When the O_F defect in PtOF2 [Pca21] (4a (0.16, 0.73, 0.17)) is calculated with HSE06, the transition level above valence band (0/-1) is 1.82 eV and the transition level below conduction band (0/-1) is 0.59 eV.